GGA-PBEsol run on BaCuSn3 in I4mm, +0.5% biaxial strain in the (100) plane finished: volume = 26.1 Å³/atom